Calculated properties

Calculations on the (100) surface of hafnium tin sulfide (HfSnS4) in P21 (thickness t = 18.6 Å) with GGA-PBE yield an ionization energy of 6.5 eV.

With AM05, we obtain for a (111) film of Mg2Si (about 15 Å thick, with Be for the outermost Mg) an ionization energy of 4.7 eV.

Calculations on ordered Mg0.75Zn0.25O(11-20) surface in R-3m (thickness t = 4.5 Å) with r²SCAN yield an ionization energy of 4.4 eV.

Calculations on Ge2 Si1(100) surface in Pmn21 (d_slab = 3.9 Å, hydrogen termination) with DFT-LDA yield an ionization energy of 5.1 eV.

With GGA-PBEsol, we obtain for cubic lanthanum trihydride(110) surface (thickness t = 7.8 Å) an ionization energy of 2.8 eV.

Calculations on a neutral Te vacancy (3-fold site) in a sheet of Sb2SSeTe (20-atom cell) with GGA-PBE (remark: doubtful) yield an ionization energy of 5.1 eV.

With r²SCAN, we obtain for the (001) surface of InCl (indium(I) chloride) in Cmcm (thickness t = 11.3 Å) an ionization energy of 5.2 eV.

With GGA-PBE, we obtain for a thin film exposing the (11-20) face of Al4 C2 Si1 (roughly 7 angstroms thick, using the ordered phase's crystallographic axes, outermost silicon atoms replaced by germanium) an ionization energy of 4.2 eV.

Calculations on a sheet of ZrSnS4 in P2/m (1 layer) with HSE yield an ionization energy of 7.2 eV.

With PBE+D3, we obtain for a sheet of SnO in Pmn21 (2 layers) an ionization energy of 4.9 eV. In the lab, SnO (P4/nmm) shows an ionisation energy of 4.65 eV (film, p-type, measured in air, photoelectron spectroscopy in air).

With HSE06@PBE, we obtain for the (010) surface of Ge2SiN4 in P21/m (4.6 Å film) an ionization energy of 6.8 eV.

With GGA-PBEsol, we obtain for Li2 Na2 Se1 Te1(11-20) surface in R3m (thickness t = 7.1 Å) an ionization energy of 4.6 eV.

With LAK, we obtain for S3 Se1 Te1 Zn5(100) surface in Imm2 (thickness t = 3.9 Å) an ionization energy of 5.2 eV.

Calculations on ordered AlP0.5As0.5(11-20) surface in R3m (thickness t = 7.9 Å) with HSEsol yield an ionization energy of 6.0 eV.

Calculations on the (11-20) surface of Al5P3Sb2 in R3m (8.2 Å film) with optB88-vdW yield an ionization energy of 5.1 eV.

Calculations on calcium carbide-I(110) surface in I4/mmm (thickness t = 10.8 Å) with r²SCAN yield an ionization energy of 5.2 eV.